Computed values

| Compound | Space group | Case | Method | Remark | Surface energy [J/m2] |
|---|---|---|---|---|---|
| orthorhombic BaZnS₂ | Pnma | (0 1 2) surface | DFT-r2SCAN | - | 0.51 |
| tetragonal Ba₃O(O₂)₂ | I4mm | (0 0 1) surface | DFT-r2SCAN | may be polar | 0.50 |
| Ba3SnS5 | I4/mcm | (111) surface | DFT-r2SCAN | - | 0.49 |
| LiBr | F-43m | (210) surface | r2SCAN+rVV10 | - | 0.37 |